DFT results

(1 0 0) tetragonal Mg surface [I4/mmm], outermost layer Mg, subsurface Mg by r2SCAN -> WF 3.50 eV [lab value: Mg (phase not stated): work function = 3.66 eV (polycrystal, not well substantiated, photoelectric)]
(0 1 1) orthorhombic TaW3 surface [Immm], outermost layer Ta, subsurface W by r2SCAN -> WF 3.80 eV